LiTiCoSi (F-43m) / DFT (r2SCAN) / formation energy -0.6 eV/atom
Sr5CaSn2Se4S4 (Cm) / r2SCAN+rVV10 / formation energy -1.9 eV/atom